Simulation summary

When an O atom (bonded to 3 In and 1 Zn; 3.67 Å from the defect) at an O vacancy (charge +2; the missing O was bonded to 3 In; nearest metals In at 1.8 Å, In at 2.4 Å, In at 2.5 Å, In at 3.2 Å and In at 3.3 Å) in amorphous In-Ga-Zn oxide (In:Ga:Zn = 10:1:1) is calculated with HSE06 on r2SCAN geometries (remark: such values missed their lab check; a learned potential made the glass), the C_Q(¹⁷O) is 3.83 MHz.
When an O atom (neighbours Ga at 1.89 Å (which has 4 O), Zn at 1.91 Å (3 O), Zn at 2.08 Å (4 O), Zn at 2.11 Å (4 O); 2.95 Å from the defect) at an O vacancy holding one H (charge +1; as H on metal; the missing O was bonded to 1 Ga and 2 Zn; nearest metals Ga at 1.8 Å, Zn at 1.9 Å, Zn at 2.6 Å, Zn at 3.4 Å and Ga at 3.4 Å) in a-Ga-Zn-O (cation ratio Ga:Zn = 1:2) is calculated with HSE06 on r2SCAN geometries (remark: such values missed their lab check; a learned potential made the glass), the C_Q(¹⁷O) is 2.20 MHz and the EFG tensor asymmetry is 0.84.
When an O atom (bonded to 1 Ga and 2 Zn; 2.60 Å from the defect) at interstitial H (charge -1; as H on metal; nearest metals Zn at 1.7 Å, Ga at 1.8 Å, Zn at 2.6 Å, Ga at 2.7 Å and Zn at 2.7 Å) in a-Ga-Zn-O (cation ratio Ga:Zn = 1:1) is calculated with HSE06 on r2SCAN geometries (remark: such values missed their lab check; a learned potential made the glass; usually not the lowest form at this charge; the sign means little, as η is near 1), the C_Q(¹⁷O) is -3.59 MHz.
We ran LAK on r2SCAN geometries on an O atom (bonded to 2 In and 1 Ga; 2.92 Å from the defect) at an O vacancy holding two H (charge 0; as two H on metals; the missing O was bonded to 3 Ga; nearest metals Ga at 1.9 Å, Ga at 2.3 Å, Ga at 2.7 Å, Ga at 3.0 Å and Ga at 3.3 Å) in a-In-Ga-O (cation ratio In:Ga = 1:2) (remark: such values missed their lab check; a learned potential made the glass; includes a lasting rearrangement of the glass) and found that its C_Q(¹⁷O) is 4.47 MHz.
When an O atom (bonded to 3 Ga; 3.58 Å from the defect) at an O vacancy with one H 4.0 Å away (charge -1; as H on metal; the missing O was bonded to 2 In and 2 Zn; the metals nearest to the vacant site are In at 1.3 Å, In at 1.7 Å, In at 2.8 Å, Zn at 3.8 Å and Ga at 3.8 Å) in amorphous InGaZnO_x (In/Ga/Zn molar ratio 3/1/2) is calculated with HSE06 on r2SCAN geometries (remark: such values missed their lab check; a learned potential made the glass; metals trap two of the electrons, and in HSE06 such forms are almost never as stable as charge +1), the C_Q(¹⁷O) is 6.07 MHz.
We ran r2SCAN on an O atom (bonded to 2 In and 2 Ga; to 1 In and 2 Ga without the defect; 2.37 Å from the defect) at interstitial H (charge -1; as H on metal; nearest metals Ga at 1.7 Å, Ga at 1.9 Å, Ga at 2.8 Å, Ga at 2.9 Å and In at 3.3 Å) in amorphous InGaZnO_x (In/Ga/Zn molar ratio 3/2/1) (remark: such values missed their lab check; a learned potential made the glass; usually not the lowest form at this charge) and found that its C_Q(¹⁷O) is -2.75 MHz and its EFG tensor asymmetry is 0.33.
When an O atom (bonded to 3 In and 1 Zn; 3.73 Å from the defect) at interstitial H (charge +1; as a hydroxyl; nearest metals Zn at 2.6 Å, In at 2.6 Å, Ga at 2.6 Å, In at 2.7 Å and Zn at 2.8 Å) in glassy InGaZnO4 is calculated with r2SCAN (remark: such values missed their lab check; a learned potential made the glass; includes a lasting rearrangement of the glass), the C_Q(¹⁷O) is 1.51 MHz and the EFG tensor asymmetry is 0.36.
We ran HSE06 on r2SCAN geometries on an O atom (bonded to 2 In and 1 Ga; 3.78 Å from the defect) at an O vacancy holding one H (charge -1; as H on metal; the missing O was bonded to 4 In; nearest metals In at 2.1 Å, In at 2.2 Å, In at 2.3 Å, In at 2.4 Å and Ga at 2.7 Å) in a-In-Ga-O (cation ratio In:Ga = 2:1) (remark: such values missed their lab check; a learned potential made the glass; it may ionize in a larger cell; metals trap two of the electrons, and in HSE06 such forms are almost never as stable as charge +1) and found that its C_Q(¹⁷O) is 6.11 MHz.